Computed values

- BaSrC4N4S4 (C2): DFT-PBEsol avg. distance from Ba to its 4 NNs 2.799 angstrom, avg. distance from Sr to its 4 NNs 2.630 angstrom